Computed values

Task: estimate the DFT (r2SCAN) result for the (100) antiperovskite Co$_3$AlC surface (top layer Co$_2$C, then CoAl).
Answer: E$_{vac}$ − E$_F$ 5.02 eV

Task: estimate the DFT (r2SCAN) result for the (110) surface of Ni2B [I4/mcm] (ending in 2 Ni over Ni).
Answer: E$_{vac}$ − E$_F$ 4.67 eV

Q: What does DFT (r2SCAN) give for the (113) surface of La2PtCuSn4 [Amm2] (ending in half a plane of Cu over Sn)?
A: The E$_{vac}$ − E$_F$ is 3.79 eV.

Task: estimate the DFT (r2SCAN) result for the (001) Ba$_2$LaCu$_2$CoO$_7$ surface [Pmmm] (top layer Cu, then 2 O).
Answer: E$_{vac}$ − E$_F$ 5.86 eV

Q: What does DFT (r2SCAN) give for the (001) surface of CrAl2 [Pnma] (ending in Al over Cr)?
A: The E$_{vac}$ − E$_F$ is 4.30 eV.

Q: What does DFT (r2SCAN) give for the (101) Ti$_2$Bi surface [I4/mmm] (top layer a half layer of Bi, then Ti)?
A: The E$_{vac}$ − E$_F$ is 4.04 eV.

Task: estimate the DFT (r2SCAN) result for the (100) La$_2$MgZn$_4$Ga$_3$ surface [P-4m2] (top layer LaZn$_2$Ga$_2$, then LaMgZn$_2$Ga).
Answer: E$_{vac}$ − E$_F$ 3.85 eV

Task: estimate the DFT (r2SCAN) result for the (011) CaCu$_2$Al$_5$ surface [Immm] (top layer Ca, then Al).
Answer: E$_{vac}$ − E$_F$ 2.77 eV

Q: What does DFT (r2SCAN) give for the (110) rock-salt YP surface [Fm-3m] (top layer a half layer of YP, then YP)?
A: The E$_{vac}$ − E$_F$ is 4.03 eV.

When MoC (phase not stated) is measured, the work function is 3.8 eV.
Q: What does DFT (r2SCAN) give for the (10-11) gamma-MoC surface [P-6m2] (top layer Mo, then C)?
A: The E$_{vac}$ − E$_F$ is 3.91 eV.

Task: estimate the DFT (r2SCAN) result for the (101) BaAg$_2$Ge$_2$ surface [I4/mmm] (top layer Ba, then Ag).
Answer: E$_{vac}$ − E$_F$ 1.66 eV

Task: estimate the DFT (r2SCAN) result for the (001) surface of SrTiPt2Al [I-4m2] (ending in half a plane of Sr over Pt).
Answer: E$_{vac}$ − E$_F$ 2.39 eV

Q: What does DFT (r2SCAN) give for the (100) FeCuSb surface [P4/nmm] (top layer a half layer of FeCuSb, then FeCuSb)?
A: The E$_{vac}$ − E$_F$ is 4.42 eV.

Q: What does DFT (r2SCAN) give for the (001) monoclinic Cu$_2$SnS$_3$ surface (top layer 2 Cu, then Sn)?
A: The E$_{vac}$ − E$_F$ is 4.46 eV.

Q: What does DFT (r2SCAN) give for the (111) Mn$_2$Al$_3$ surface [P4$_1$32] (top layer 3 Al, then 3 Al and 3 Mn)?
A: The E$_{vac}$ − E$_F$ is 4.47 eV.

Task: estimate the DFT (r2SCAN) result for the (10-11) surface of PuPt5 [P6/mmm] (ending in Pt over Pt and Pt).
Answer: E$_{vac}$ − E$_F$ 5.12 eV

Task: estimate the DFT (r2SCAN) result for the (11-20) surface of Fe6Al2B [P-62m] (ending in Fe over 2 Fe).
Answer: E$_{vac}$ − E$_F$ 3.84 eV

Q: What does DFT (r2SCAN) give for the (0001) surface of Sc5Sn3 [P63/mcm] (ending in 2 Sc over Sc3Sn3)?
A: The E$_{vac}$ − E$_F$ is 2.34 eV.

Q: What does DFT (r2SCAN) give for the (0001) Ti$_2$PdC surface [P6$_3$/mmc] (top layer Ti, then C)?
A: The E$_{vac}$ − E$_F$ is 4.75 eV.

Task: estimate the DFT (r2SCAN) result for the (111) B2 ScRh surface (top layer a half layer of Rh, then Sc).
Answer: E$_{vac}$ − E$_F$ 3.64 eV

When Mo2C (phase not stated) is measured, the work function is 4.74 eV.
Q: What does DFT (r2SCAN) give for the (010) Mo$_2$C surface [Pnnm] (top layer Mo, then C)?
A: The E$_{vac}$ − E$_F$ is 3.72 eV.

Task: estimate the DFT (r2SCAN) result for the (10-10) GdAgSi surface [P-62m] (top layer GdAgSi, then Ag).
Answer: E$_{vac}$ − E$_F$ 3.39 eV

Task: estimate the DFT (r2SCAN) result for the (10-10) TbAuIn surface [P-62m] (top layer TbAuIn, then In).
Answer: E$_{vac}$ − E$_F$ 3.97 eV

Task: estimate the DFT (r2SCAN) result for AuNi4Tm(100) [No. 216] (terminated by 2 Ni, with Tm beneath).
Answer: E$_{vac}$ − E$_F$ 4.41 eV